atomic Al adsorbed on Al/Ni-terminated NiAl(110) precovered with 3.2 I per nm², 0.94 nm² surface supercell | optB88-vdW//rev-vdW-DF2 (remark: the same calculation in rev-vdW-DF2 missed its lab check on clean surfaces) | formation energy (against Al(s)): 0.05 eV | change in adsorption energy from the clean surface (positive if weaker): -0.07 eV
reaction W((CH3)3CN)2(N(CH3)2)2* + H* → W((CH3)3CN)2(N(CH3)2)* + HN(CH3)2* on W(110) | rev-vdW-DF2 (remark: this method puts whole depositions too far uphill) | reaction energy (each species adsorbed separately): -0.24 eV